DFT results

When the band of the antisymmetric C-H stretch of CH3 bonded to N (the lower in wavenumber of 2 such; one mode per cell) at the reacting site after the step O-H* + SiMe3(NMe2) → O-SiMe2(NMe2)* + CH4 on amorphous SiO2 with 4.1 OH per nm² (1.5 nm² cell) is calculated with rev-vdW-DF2 (remark: not checked against measurements; one small patch, and a learned potential made the glass; the product may have lower forms), the infrared intensity (per cell, field normal to the surface) is 3.5 km/mol.

We ran rev-vdW-DF2 on the band of the bend of GeH bonded to Ge and two Si (4 modes per cell) at the reacting site before the step BH3(g) + H* → BH2* + H2(g) (at a surface Ge atom next to Ge) on hydrogen-terminated Si(001) 2×1 surface (2.4 nm² supercell) (remark: not checked against measurements) and found that its infrared intensity (per cell, field normal to the surface) is 0.2 km/mol.